1. Fe(110) on CaMoO4(001) (scheelite structure): r2SCAN+rVV10 interfacial separation 1.38 Å
2. TiN(001) bonded to YF3(010) (β-YF3 type): r2SCAN+rVV10 interfacial separation 2.12 Å
3. NiAl(110) bonded to LiF(001) (rock salt type): r2SCAN+rVV10 interfacial separation 2.30 Å
4. RuAl(110) on ZrO2(101) (tetragonal zirconia structure): r2SCAN+rVV10 interfacial separation 1.28 Å
5. Ag(111) bonded to LiTaO3(10−10) (lithium niobate type): r2SCAN+rVV10 interfacial separation 2.08 Å
6. Co(0001) bonded to TiO2(001) (anatase structure): r2SCAN+rVV10 interfacial separation 1.78 Å
7. W(110) bonded to YVO4(110) (zircon type): r2SCAN+rVV10 interfacial separation 1.39 Å
8. Mo(110) bonded to HfO2(111) (baddeleyite structure): r2SCAN+rVV10 interfacial separation 1.49 Å
9. Pb(111) bonded to ZrO2(101) (tetragonal zirconia structure): r2SCAN+rVV10 interfacial separation 2.83 Å
10. Sb(0001) bonded to LiYF4(112) (scheelite type): r2SCAN+rVV10 interfacial separation 2.64 Å
11. Cu(111) on Al2O3(100) (β-gallia structure): r2SCAN+rVV10 interfacial separation 2.65 Å
12. Ru(0001) bonded to LiTaO3(11−20) (lithium niobate type): r2SCAN+rVV10 interfacial separation 1.66 Å
13. TiN(001) bonded to TaN(110) (rock salt structure): r2SCAN+rVV10 interfacial separation 2.03 Å
14. K(110) bonded to HfC(110) (rock salt type): r2SCAN+rVV10 interfacial separation 2.42 Å
15. Ru(0001) bonded to PbWO4(101) (scheelite type): r2SCAN+rVV10 interfacial separation 2.04 Å
16. Au(001) bonded to HfO2(−111) (baddeleyite structure): r2SCAN+rVV10 interfacial separation 1.94 Å
17. Zn(0001) bonded to Nb2O5(100) (B-type pentoxide type): r2SCAN+rVV10 interfacial separation 2.33 Å
18. Pt(001) on GeO2(110) (rutile structure): r2SCAN+rVV10 interfacial separation 1.72 Å
19. Ir(001) on TiO2(101) (anatase structure): r2SCAN+rVV10 interfacial separation 1.55 Å
20. Ru(0001) bonded to MgO(001) (rock salt type): r2SCAN+rVV10 interfacial separation 2.61 Å
21. Mo(110) on ZrSiO4(100) (zircon structure): r2SCAN+rVV10 interfacial separation 1.95 Å
22. Sr(111) bonded to HfC(110) (rock salt type): r2SCAN+rVV10 interfacial separation 2.02 Å
23. Ta(110) bonded to LaOBr(001) (matlockite type): r2SCAN+rVV10 interfacial separation 2.30 Å
24. In(101) bonded to LiTaO3(11−20) (lithium niobate type): r2SCAN+rVV10 interfacial separation 2.22 Å
25. Ag(111) bonded to BeO(10−10) (wurtzite type): r2SCAN+rVV10 interfacial separation 2.64 Å
26. NiAl(110) bonded to Sr2TiO4(001) (K2NiF4 type): r2SCAN+rVV10 interfacial separation 2.51 Å
27. CuPd(110) bonded to Sr2TiO4(001) (K2NiF4 type): r2SCAN+rVV10 interfacial separation 2.40 Å
28. Au(111) bonded to NaF(001) (rock salt type): r2SCAN+rVV10 interfacial separation 3.00 Å
29. Fe(110) bonded to ZnO(10−10) (wurtzite type): r2SCAN+rVV10 interfacial separation 1.72 Å
30. Ru(0001) bonded to La2SiO5(100) (X1 oxyorthosilicate type): r2SCAN+rVV10 interfacial separation 2.13 Å
31. Cr(110) bonded to Li2O(110) (antifluorite type): r2SCAN+rVV10 interfacial separation 2.10 Å
32. Tl(0001) bonded to MgTiO3(10−14) (ilmenite type): r2SCAN+rVV10 interfacial separation 2.23 Å